## YZr5O12 [P1]
r²SCAN results
square root of the per-axis mean-square displacement (MSD) of Y at 0 K: 0.035 Å
square root of the per-axis mean-square displacement (MSD) of Zr at 0 K: 0.033 Å
square root of the per-axis mean-square displacement (MSD) of O at 0 K: 0.055 Å